[r2SCAN molecular dynamics] bare Pt(111), one impact of a neutral 4 eV Xe atom, incident at 45° from the normal, on a line that passes 1.69 Å from Pt at the top and 0.41 Å from Pt at the top, slab at 0 K (remark: not checked against measurements; one trajectory, not a mean): number of substrate bonds left broken = 0.00